Computed values

* homogeneous gas-phase protolytic reaction between Ti(OH)2F2 and H2O producing Ti(OH)3F and HF: PBE0-D3(BJ)//ωB97X-D3(BJ) (remark: the same calculation in ωB97M-V missed its lab check on transition metals' reaction enthalpies) reaction enthalpy at 298 K 45.3 kJ/mol
* gas-phase oxidative addition Ir(EtCp)(CO) + CH4 → IrH(EtCp)(CH3)(CO): PW6B95-D3(BJ)//ωB97X-D3(BJ) (remark: the same calculation in ωB97M-V missed its lab check on transition metals' reaction enthalpies; strong spin-orbit coupling is left out) reaction enthalpy at 298 K -151.0 kJ/mol
* gas-phase ligand exchange Rh(Me-amd)(CO)2 + Si2H6 → RhH(CO)2 + CH3NC(CH3)N(CH3)SiH2SiH3, Me-amd: N,N'-dimethylacetamidinate: PW6B95-D3(BJ)//ωB97X-D3(BJ) (remark: not checked against measurements) reaction enthalpy at 298 K 70.5 kJ/mol
* gas-phase ligand exchange Ir(Me-amd)(CO)2 + AlH3 → IrH(CO)2 + AlH2(Me-amd), Me-amd: N,N'-dimethylacetamidinate: PW6B95-D3(BJ)//ωB97X-D3(BJ) (remark: not checked against measurements) reaction enthalpy at 298 K -28.5 kJ/mol
* the gas-phase reaction Hf(N(CH3)2)3Cp + Si(NH2)4 → Hf(N(CH3)2)2(NH2)Cp + Si(NH2)3(N(CH3)2), second reactant: a molecular model of an amino group; surface modeled: silicon nitride: r2SCAN-D4//ωB97X-D3(BJ) (remark: not checked against measurements) reaction enthalpy at 298 K 3.0 kJ/mol
* ligand-exchange pathway from GaF3 + SiCl(CH3)3 to GaClF2 + SiF(CH3)3 in the gas phase: ωB97M-V//ωB97X-D3(BJ) (remark: not checked against measurements) reaction enthalpy at 298 K -74.2 kJ/mol, Gibbs energy of reaction at 100 °C and 1 bar -77.9 kJ/mol, Gibbs energy of reaction at 200 °C and 1 bar -78.9 kJ/mol, Gibbs energy of reaction at 300 °C and 1 bar -79.7 kJ/mol, Gibbs energy of reaction at 400 °C and 1 bar -80.6 kJ/mol
* gas-phase protolysis Co(acac)2 + CH3CH(CH3)OH → Co(CH3CH(CH3)O)(acac) + Hacac, Hacac: acetylacetone (enol), acac: acetylacetonate: r2SCAN-D4//ωB97X-D3(BJ) (remark: the same calculation in ωB97M-V missed its lab check on transition metals' reaction enthalpies) reaction enthalpy at 298 K 106.1 kJ/mol
* homogeneous gas-phase protolytic reaction between BCl2NH2 and NH3 producing BCl(NH2)2 and HCl: PW6B95-D3(BJ)//ωB97X-D3(BJ) reaction enthalpy at 298 K -15.4 kJ/mol
* gas-phase abstraction Cu(P(CH3)3)(acac) + OH → Cu(CH3C(O)CHC(CH2)O)(P(CH3)3) + H2O, acac: acetylacetonate: r2SCAN-D4//ωB97X-D3(BJ) (remark: the same calculation in ωB97M-V missed its lab check on transition metals' reaction enthalpies) reaction enthalpy at 298 K -106.9 kJ/mol
* gas-phase protolysis Mo((CH3)3CN)2Cl2 + N2H4 → Mo((CH3)3CN)2(NH2NH)Cl + HCl: ωB97M-V//ωB97X-D3(BJ) (remark: this method missed its lab check on transition metals' reaction enthalpies) reaction enthalpy at 298 K 37.7 kJ/mol, Gibbs energy of reaction at 100 °C and 1 bar 48.9 kJ/mol, Gibbs energy of reaction at 200 °C and 1 bar 51.6 kJ/mol, Gibbs energy of reaction at 300 °C and 1 bar 54.1 kJ/mol, Gibbs energy of reaction at 400 °C and 1 bar 56.4 kJ/mol
* the gas-phase protolysis Ta((CH3)3CN)(N(CH3)2)3 + CH3OH → Ta((CH3)3CN)(N(CH3)2)2(CH3O) + HN(CH3)2: PBE0-D3(BJ)//ωB97X-D3(BJ) (remark: the same calculation in ωB97M-V missed its lab check on transition metals' reaction enthalpies) reaction enthalpy at 298 K -55.5 kJ/mol
* RuH2(PF3)3 + NH3 → RuH3(NH2)(PF3)3 (gas phase, oxidative addition): PW6B95-D3(BJ)//ωB97X-D3(BJ) (remark: the same calculation in ωB97M-V missed its lab check on transition metals' reaction enthalpies; a species has a lower, rearranged form; a species is a high-lying triplet, not what would really form) reaction enthalpy at 298 K 270.4 kJ/mol